OrbMol (a learned potential, on PBE0 structures) predicts that H$_{3}$Si-OSi(OH)$_{3}$ (g) has a Si-O bond energy of 5.638 eV, a reaction energy with an F atom of -0.597 eV and a reaction energy with a CF radical of -0.962 eV.

OrbMol (a learned potential, on PBE0 structures) gives H$_{2}$(H$_{3}$SiO)Si-OSiH$_{3}$ (g) a Si-O bond energy of 5.828 eV and a reaction energy with a CF radical of -1.626 eV.

MP2 (Psi4) gives (HO)3Si-OSiH3 a Si-O bond energy of 6.487 eV and a reaction energy with an F atom of -0.765 eV.

B3LYP-D4 (Psi4) gives H$_{2}$(H$_{3}$SiO)Si-OH (g) a Si-O bond energy of 5.384 eV and a reaction energy with a CF radical of -1.973 eV.